DFT results

formula, case, theory, remark, result
vacuum-separated HfO2 (001) slab containing 6 cation layers and constructed from the monoclinic structure (space group P21/c), "-1.5% in-plane biaxial strain, unpassivated", r2SCAN+rVV10, not checked against measurements, "⟨q_Bader⟩ of cations in cation layer 1 (surface layer = 1, average of both faces) 2.58 e; ⟨q_Bader⟩ of cations in cation layer 2 (surface layer = 1, average of both faces) 2.64 e; ⟨q_Bader⟩ of cations in cation layer 3 (surface layer = 1, average of both faces) 2.65 e"
unsupported (001) nanosheet comprising 6 cationic layers of orthorhombic Pca21-ZrO2, "polar axis along c, uptake of 2 HCl per face per 27 Å² cell, face polarity as cut", r2SCAN+rVV10, "not checked against measurements; the film left that phase as it relaxed, and what it became depends on the search", mean Bader charge of the cations in cation layer 1 from the face the polarization points toward 2.63 e; mean Bader charge of the cations in cation layer 2 from the face the polarization points toward 2.68 e; mean Bader charge of the cations in cation layer 3 from the face the polarization points toward 2.68 e; mean Bader charge of the cations in cation layer 4 from the face the polarization points toward 2.68 e; mean Bader charge of the cations in cation layer 5 from the face the polarization points toward 2.68 e; mean Bader charge of the cations in cation layer 6 from the face the polarization points toward 2.63 e
free-standing rock-salt (Fm-3m) ZnO(100) slab with 4 cation layers, unpassivated, r2SCAN+rVV10, not checked against measurements, "⟨q_Bader⟩ of cations in cation layer 1 (surface layer = 1, average of both faces) 1.30 e; ⟨q_Bader⟩ of cations in cation layer 2 (surface layer = 1, average of both faces) 1.31 e"
vacuum-separated Hf0.5Zr0.5O2 (111) slab containing 5 cation layers and constructed from the monoclinic structure (space group P21/c), "clean slab, biaxial strain ε = +3%, Hf planes alternating with Zr planes", r2SCAN+rVV10, not checked against measurements, "⟨q_Bader⟩ of cations in cation layer 1 (surface layer = 1, average of both faces) 2.62 e; ⟨q_Bader⟩ of cations in cation layer 2 (surface layer = 1, average of both faces) 2.67 e; ⟨q_Bader⟩ of cations in cation layer 3 (surface layer = 1, average of both faces) 2.66 e"
free-standing (110) film of 8 cation layers cut from zinc blende (F-43m) AlN, "indices in the a, b, c = 4.4, 4.4, 4.4 Å setting, adsorbate-free", r2SCAN+rVV10, not checked against measurements, "⟨q_Bader⟩ of cations in cation layer 1 (surface layer = 1, average of both faces) 2.35 e; ⟨q_Bader⟩ of cations in cation layer 2 (surface layer = 1, average of both faces) 2.41 e; ⟨q_Bader⟩ of cations in cation layer 3 (surface layer = 1, average of both faces) 2.40 e; ⟨q_Bader⟩ of cations in cation layer 4 (surface layer = 1, average of both faces) 2.41 e"
a free-standing (210) film of 6 cation layers cut from brookite (Pbca) TiO2, "indexed on a 9.2 × 5.4 × 5.1 Å cell, bare", r2SCAN+rVV10, not checked against measurements, "⟨q_Bader⟩ of cations in cation layer 1 (surface layer = 1, average of both faces) 2.30 e; ⟨q_Bader⟩ of cations in cation layer 2 (surface layer = 1, average of both faces) 2.35 e; ⟨q_Bader⟩ of cations in cation layer 3 (surface layer = 1, average of both faces) 2.35 e"
isolated slab of 6 cation layers cut parallel to the (100) plane of β-Ga2O3 (space group C2/m), "indexed on a 12.2 × 3.0 × 5.8 Å cell, 2×1 cell, with 2 × (O replaced by 2 F) on each face per 35 Å² cell", r2SCAN+rVV10, not checked against measurements, "⟨q_Bader⟩ of cations in cation layer 1 (surface layer = 1, average of both faces) 2.02 e; ⟨q_Bader⟩ of cations in cation layer 2 (surface layer = 1, average of both faces) 1.95 e; ⟨q_Bader⟩ of cations in cation layer 3 (surface layer = 1, average of both faces) 1.96 e"
self-standing CeO2(111) film of 4 cationic layers derived from the bulk Fm-3m fluorite structure, unpassivated, r2SCAN+rVV10, not checked against measurements, "⟨q_Bader⟩ of cations in cation layer 1 (surface layer = 1, average of both faces) 2.37 e; ⟨q_Bader⟩ of cations in cation layer 2 (surface layer = 1, average of both faces) 2.39 e"
"freestanding (01-12)-oriented α-Al2O3 (corundum structure, R-3c) film 5 cation layers thick", "indices in the a, b, c = 4.8, 4.8, 13.0 Å setting, adsorbate-free", r2SCAN+rVV10, not checked against measurements, average Bader charge per cation in cation layer 1 from the higher-E_vac surface 2.48 e; average Bader charge per cation in cation layer 2 from the higher-E_vac surface 2.52 e; average Bader charge per cation in cation layer 3 from the higher-E_vac surface 2.52 e; average Bader charge per cation in cation layer 4 from the higher-E_vac surface 2.51 e; average Bader charge per cation in cation layer 5 from the higher-E_vac surface 2.50 e
a free-standing (100) film of 5 cation layers cut from rutile (P42/mnm) SnO2, bare, r2SCAN+rVV10, not checked against measurements, "⟨q_Bader⟩ of cations in cation layer 1 (surface layer = 1, average of both faces) 2.45 e; ⟨q_Bader⟩ of cations in cation layer 2 (surface layer = 1, average of both faces) 2.59 e; ⟨q_Bader⟩ of cations in cation layer 3 (surface layer = 1, average of both faces) 2.60 e"